With ωB97M-V/SMD//B3LYP-D4, we obtain for the fourth transition state in the aqueous cleavage of the Si-Si bond of SiF3-Si(GeH3)3 (a cluster model of SiGe) by OH⁻ (3 further explicit waters, etchant at 1 mol/L, associative path; at this point: H transfer) an intrinsic atomic orbital charge on the central Si of 2.02 e and an intrinsic atomic orbital charge on the leaving Si of -0.24 e.

With r²SCAN with HSE06 band edges, we obtain for the W_{i} defect in Si2CN4 in Aea2 (remark: a lower state may be missing; spin-orbit coupling matters here, and is left out; less sure for a partly filled d or f shell; the host's gap may be too narrow) a transition level above valence band (+1/0) of 1.93 eV, a transition level below conduction band (+1/0) of 3.85 eV, a transition level above valence band (0/-1) of 4.07 eV and a transition level below conduction band (0/-1) of 1.71 eV.

Calculations on Al3Sc in Pm-3m (L1₂, sheared along [001] on (110), normal and other shear stresses relaxed) with RPBE (remark: the same calculation in r2SCAN missed its lab check; in r2SCAN an instability sets in before the peak) yield an ideal shear strength (first peak of the true stress) of 14.7 GPa.

Calculations on a near-interface Si dangling bond with three O back-bonds at SiO2/Si-strained Si0.75Ge0.25(110) (4.3 Å into the amorphous SiO2 from interface 2, total charge 0, reaction: Si-F + H2O → Si-OH + HF) with HSE06 (remark: one path at one site in one model; not checked against measurements) yield an energy of the initial state relative to the neutral passivated site alone and H2O in the gas of 0.42 eV, an energy of the transition state relative to the neutral passivated site alone and H2O in the gas of 1.68 eV and an energy of the final state relative to the neutral passivated site alone and H2O in the gas of 0.92 eV.

Calculations on a Zn atom (bonded to 3 O; to 4 O without the defect; 2.46 Å from the defect) at an O vacancy (charge 0; the missing O was bonded to 5 Zn; nearest metals Zn at 1.7 Å, Zn at 1.8 Å, Zn at 2.0 Å, Zn at 2.1 Å and Zn at 2.5 Å) in amorphous In-Zn oxide (In:Zn = 1:2) with LAK on r²SCAN geometries (remark: such values missed their lab check; a learned potential made the glass; it may ionize in a larger cell) yield a quadrupole coupling C_Q of ⁶⁷Zn of 54.3 MHz.

With r2SCAN, we obtain for Cl on O's site next to La on Zr's site in monoclinic ZrO2 in P21/c (in its lowest form at each charge) (remark: its two charges lie on unlike sites or axes; one charge would lose its carrier to a band; not checked against measurements) a transition level above valence band (+2/0) of -0.01 eV, a pressure coefficient of the transition level's height above the valence band (+2/0) of -19 meV/GPa and a pressure coefficient of the transition level's depth below the conduction band (+2/0) of 19 meV/GPa.

Calculations on substitutional Ta on the Si site at the interstitial-type Frank partial dislocation in Si in Fd-3m (Burgers vector 1/3⟨111⟩, line along ⟨110⟩, fault plane (111), core structure: 5/7 ring, with every atom fourfold, one defect per 15.4 Å of line) with r2SCAN yield a distance from Ta to its nearest atom (at the core, charge 0) of 2.43 Å, a Löwdin charge of Ta (at the core, charge 0) of 0.50 e, a Hirshfeld moment of Ta (at the core, charge 0) of 0.58 μB, a distance of its best site from the core's centre (charge 0) of 2.6 Å and an excess Voronoi volume of its best site in the clean core (charge 0) of 4.7 %.

Calculations on a regular Ga-O bond near the interface of Al2O3 on Al0.25Ga0.75N(0001) (0.1 Å into the amorphous Al2O3 from interface 1, the Ga face, (0001), of Al0.25Ga0.75N against Al2O3, total charge 0, reaction: Ga-O + H2 → Ga-H + H-O) with HSE06 + transition-state theory with a kT/h prefactor (remark: one path at one site in one model; not checked against measurements) yield a log10 of the zero-point-corrected forward rate per second (at 125 °C) of 1.8, a log10 of the zero-point-corrected forward rate per second (at 400 °C) of 6.6, a log10 of the zero-point-corrected reverse rate per second (at 125 °C) of 7.1 and a log10 of the zero-point-corrected reverse rate per second (at 400 °C) of 9.7.